Calculated properties

According to HSE, a (110) slab of CdSn3Te4 in P4/mmm, No. 123 (9.3 Å film) (remark: doubtful: it includes the strain energy of another functional's geometry) has a surface energy of 0.20 J/m².
According to r²SCAN, Hf_Pd^{0} in HfInPd2 in P4/mmm, No. 123 (32-atom cell) has an average outward movement of the atoms coordinating the defect site of 0.079 Å and a maximum change in position of a host atom of 0.208 Å.